Simulation summary

According to DFT-r2SCAN, a Ga atom (bonded to 5 O; to 4 O without the defect; 2.34 Å from the defect) at an O vacancy holding one H (charge +1; as H on metal; the missing O was bonded to 1 In, 2 Ga and 1 Zn; nearest metals Ga at 1.8 Å, Zn at 2.1 Å, In at 2.3 Å, Ga at 2.3 Å and Ga at 3.4 Å) in InGaZnO4 in the amorphous phase (remark: not checked against measurements; a learned potential made the glass; without the cell's charged background, about 0.2 eV higher per unit of positive charge; with the core hole its sign may differ) has a Ga 1s BE shift (initial state only) vs. mean Ga BE of the defect-free film of 0.56 eV and an initial-state Ga 1s core-level binding energy shift relative to the same atom in the defect-free structure of 0.18 eV.